Calculated properties

compound	space group	method	remark	result
tetragonal RhPdAl	I4mm	r²SCAN	-	real permittivity ε′ at 633 nm -8.0; imaginary part of the dielectric function at 633 nm 19
Mn2Si2O7	C2/m	r²SCAN+U	elastically unstable	stiffness matrix element C46 54.5 GPa
monoclinic Sr3Pd2Sb4	C2/m	r²SCAN+rVV10	-	400–700 nm absorption cross section per volume of a sphere in water in the small-particle limit 13 μm²/μm³; 700–1350 nm absorption cross section per volume of a sphere in water in the small-particle limit 4.3 μm²/μm³
orthorhombic CsLiPaS3	Cmcm	r²SCAN+rVV10	-	mean atomic volume 27.3 Å³/atom